Calculated properties

[MACE-MPA-0+D3(BJ) (machine-learned potential)] SnSiGe2O8 (P-1) (remark: doubtful: the cell and its end members may not have kept one structure): mixing enthalpy with respect to P21/c SnGeO4 and P21/c SiGeO4 = -15.39 meV atom⁻¹